tetragonal Ba₂CuO₂F₂ in I4/mmm, No. 139, +1.8% [110]/[001] shear strain by r2SCAN -> density of states within about 0.2 eV of the Fermi level 0.105 states/eV per atom, energy relative to the unstrained cell 0.419 meV/atom, shear stress 0.467 GPa
monoclinic Cu₄ZnAl in C2/m, No. 12, +1.5% biaxial strain in (100), no Poisson relaxation by HSE06 -> density of states within about 0.2 eV of the Fermi level 0.219 states/eV per atom, energy relative to the unstrained cell 4.838 meV/atom, mean in-plane stress, positive in tension 3.875 GPa
tetragonal Rh₃Sn in I4/mmm, No. 139, -3% equibiaxial strain in (100) by r2SCAN -> density of states within about 0.2 eV of the Fermi level 1.290 states/eV per atom, mean Fermi velocity 2.097 10⁵ m/s, energy relative to the unstrained cell 28.82 meV/atom, mean in-plane stress, positive in tension -10.74 GPa
HfRuRhGa in F-43m, +4.5% biaxial strain in the (001) plane by PBEsol -> density of states within about 0.2 eV of the Fermi level 0.193 states/eV per atom, mean Fermi velocity 3.796 10⁵ m/s, energy relative to the unstrained cell 66.33 meV/atom, mean in-plane stress, positive in tension 15.02 GPa
SrCuAsF in P4/nmm, +3.38% shear strain between [100] and [001] by WC -> density of states within about 0.2 eV of the Fermi level 0.384 states/eV per atom
tetragonal YAgGa₂Al in I4̄m2, No. 119 by PBEsol+U -> density of states within about 0.2 eV of the Fermi level 0.209 states/eV per atom
orthorhombic BaSrSnGe in Amm2, No. 38 by HSE06 -> density of states within about 0.2 eV of the Fermi level 0.256 states/eV per atom, mean Fermi velocity 4.527 10⁵ m/s, shear modulus (Hill average) 22.96 GPa, Young's modulus (Hill average) 56.17 GPa, Poisson's ratio (Hill average) 0.223, longitudinal speed of sound in a polycrystal 3.577 km/s
tetragonal Pt₂CuSi in P4/mmm, No. 123 by rev-vdW-DF2 -> density of states within about 0.2 eV of the Fermi level 0.366 states/eV per atom, mean Fermi velocity 6.177 10⁵ m/s
tetragonal Ru₂CoAl₃ in P4/mmm, No. 123 by optB88-vdW -> density of states within about 0.2 eV of the Fermi level 0.683 states/eV per atom, shear modulus (Hill average) 104.7 GPa, Young's modulus (Hill average) 266.4 GPa, elastic constant C11 305.7 GPa, elastic constant C12 133.7 GPa, elastic constant C13 139.0 GPa
SnGe in P-6m2, -3% uniaxial strain along [0001], other dimensions held by WC -> density of states within about 0.2 eV of the Fermi level 0.054 states/eV per atom
tetragonal Ti₂ZnPb in P4/mmm, No. 123 by r2SCAN -> density of states within about 0.2 eV of the Fermi level 0.696 states/eV per atom, mean Fermi velocity 3.933 10⁵ m/s
cubic Sc₃Ga in Pm3̄m, No. 221 by HSE06 -> density of states within about 0.2 eV of the Fermi level 1.261 states/eV per atom, mean Fermi velocity 2.915 10⁵ m/s, shear modulus (Hill average) 33.68 GPa, Young's modulus (Hill average) 86.48 GPa, elastic constant C11 99.81 GPa, elastic constant C12 50.05 GPa
trigonal SrGa₂Ge₂ in P3̄m1, No. 164 by PBEsol -> density of states within about 0.2 eV of the Fermi level 0.204 states/eV per atom, Drude plasma energy (mean over directions) 3.027 eV, Drude plasma energy (in the basal plane) 3.358 eV, Drude plasma energy (along c) 2.221 eV, resistivity times mean free path, ρλ (mean over directions) 38.16 10⁻¹⁶ Ω m², resistivity times mean free path, ρλ (in the basal plane) 32.37 10⁻¹⁶ Ω m²
hexagonal SrAg₃Ga₂ in P6/mmm, No. 191 by LDA -> density of states within about 0.2 eV of the Fermi level 0.476 states/eV per atom
hexagonal TaTiVN₃ in P6̄, No. 174 by BEEF-vdW -> density of states within about 0.2 eV of the Fermi level 0.268 states/eV per atom
tetragonal CaPdGa₂Sn in I4mm, No. 107 by PBEsol -> density of states within about 0.2 eV of the Fermi level 0.362 states/eV per atom
3R-NbSe₂, +1% biaxial strain in (0001), no Poisson relaxation by GFN1-xTB (tight binding) (remark: doubtful: it relaxed to a cell whose proportions differ from the given one's by over 8%) -> density of states within about 0.2 eV of the Fermi level 1.538 states/eV per atom, mean Fermi velocity 1.141 10⁵ m/s, energy relative to the unstrained cell 1.688 meV/atom, mean in-plane stress, positive in tension 1.202 GPa
cubic ordered Al₀.₅Ga₀.₅Co in Fm3̄m, No. 225 by WC -> density of states within about 0.2 eV of the Fermi level 0.589 states/eV per atom, mean Fermi velocity 2.762 10⁵ m/s
tetragonal W₅Mo₄ in I4/mmm, No. 139, at p = 10 GPa by r2SCAN+SOC -> density of states within about 0.2 eV of the Fermi level 0.433 states/eV per atom
Mn2FeAl in P4/mmm by PBEsol -> density of states within about 0.2 eV of the Fermi level 0.786 states/eV per atom, mean Fermi velocity 2.579 10⁵ m/s, spin polarisation near the Fermi level 8.02 %, shear modulus (Hill average) 99.49 GPa, Young's modulus (Hill average) 253.9 GPa, elastic constant C11 358.9 GPa
corundum-type Ti₂O₃ in R3̄c, No. 167 by LDA -> density of states within about 0.2 eV of the Fermi level 0.542 states/eV per atom
hexagonal TiNbAl in P6₃/mmc, No. 194, +3.6% [112̄0]/[11̄00] shear strain by OFR2 -> density of states within about 0.2 eV of the Fermi level 0.454 states/eV per atom, energy relative to the unstrained cell 5.560 meV/atom, shear stress 2.979 GPa
trigonal Nb₂C in P3̄m1, No. 164, +2.4% biaxial strain in (101̄0), no Poisson relaxation by HSE06 -> density of states within about 0.2 eV of the Fermi level 0.218 states/eV per atom, mean Fermi velocity 3.708 10⁵ m/s, energy relative to the unstrained cell 26.57 meV/atom, mean in-plane stress, positive in tension 12.29 GPa
trigonal Ta₃Nb₃CN₂ in P3m1, No. 156 by HSE12+SOC -> density of states within about 0.2 eV of the Fermi level 0.295 states/eV per atom